DFT results

## tantalum phosphide (I4₁md), Mn at the Ta position, site fraction 1/18
r2SCAN+rVV10 results
substitution energy: 2.02 eV

## Ti5RuAlC3 (R3m), Si substituting for C (site 3 of 3), 1 in 12
DFT-HSE06 results
substitution energy: 3.87 eV

## SrIrZn2 (R3m), La substituting for Sr, 1 in 8
vdW-DF-C09 results
remark: doubtful: it includes the strain energy of another functional's geometry
substitution energy: -0.50 eV

## Th₂Al₂C₃ (Pnnm), Ba at the Th position, site fraction 1/8
DFT-HSE06 results
remark: doubtful: it includes the strain energy of another functional's geometry
substitution energy: 4.07 eV